Simulation summary

formula & system & theory & remark & result \\
\hline
α-cristobalite SiO₂(101) with a single-silanol surface concentration of 4.9 × 10¹⁴ cm⁻² & reaction O-AlMeCl* + H2O2 → O-AlCl(OOH)* + CH4 (co-reactant's ligand exchange; following O-H* + AlMe2Cl → O-AlMeCl* + CH4; the grafted Al is bonded to one O and one OH of the surface), 1.63 nm² supercell & HSE06-D3(BJ)//r2SCAN+rVV10 & not checked against measurements & adsorption energy before reaction (negative if bound) -0.84 eV; reaction energy (from the separated reactants to the separated products) -1.34 eV; reaction energy (from the separated reactants to the separated products, at the best site found) -1.43 eV; reaction energy (from the separated reactants to the adsorbed products, before desorption) -1.55 eV; desorption energy of the gaseous product 0.21 eV \\
(111)-oriented germanium in which every top surface atom carries one H atom & etch step (*Ge)3GeH + N2O(g) → (*Ge)2GeH-O-*Ge + N2(g) (N2O inserting O into the Ge-Ge back bond), 1.25 nm² surface cell & HSE06-D3(BJ)//r2SCAN+rVV10 & not checked against measurements & adsorption energy before reaction (negative if bound) -0.16 eV; reaction energy (from the separated reactants to the separated products) -2.11 eV; reaction energy (from the separated reactants to the adsorbed products, before desorption) -2.23 eV; desorption energy of the gaseous product 0.12 eV \\